Calculated properties

An N atom (in C6H20GeHfN3O3; bonded to 2 C and Hf; one of 3 alike) of the adsorbed product of the step Ge-O-H* + Hf(NMe2)4 → Ge-O-Hf(NMe2)3* + HNMe2 (earlier: GeCl4 binds at O-H and loses Cl as HCl, then H2O replaces the grafted group's Cl with OH, releasing HCl (three times)) on α-cristobalite SiO2(101) with 4.9 single silanols per nm² (coverage 0.61 per nm²) was studied in HSE06 ΔSCF on r²SCAN+rVV10 geometries (remark: its lab check passed, but had no case like this; the product may have lower forms), where its N 1s XPS peak position on a binding-energy scale zeroed at the adsorbate-free surface's vacuum level and calibrated with one measured line equals 402.96 eV. Within r²SCAN on PBEsol geometries, antisite disorder in tantalum trialuminide [I4/mmm, tetragonal] (D0₂₂ structure, long-range order parameter S = 0.75, with 1 for perfect order and 0 for a random alloy) is found to have a density of states at the Fermi level of 0.33 states/(eV atom) and an excess energy per atom over the defect-free crystal of 0.139 eV/atom.